matlockite-type BaFCl, neutral missing Cl atom (VCl), calculated in a cell of 24 atoms by DFT (PBEsol) → average nearest-neighbor outward relaxation at the defect site -0.007 angstrom, max. displacement of host atoms 0.026 angstrom